DFT results

| Compound | Method | Remark | Reaction energy (each species adsorbed separately) [eV] |
|---|---|---|---|
| surface reaction Ru(CH3C(CH)C(CH2)CH3)(CO)3* = Ru(CO)3* + CH3C(CH)C(CH2)CH3* at Ru(0001) | rev-vdW-DF2 | this method puts whole depositions too far uphill | -0.63 |